Calculated properties

MACE-MPA-0 (machine-learned potential) predicts that AgIn3As2S2 in P-4m2 (remark: without LO-TO splitting) has a highest-frequency Γ mode without LO–TO splitting of 265 cm⁻¹.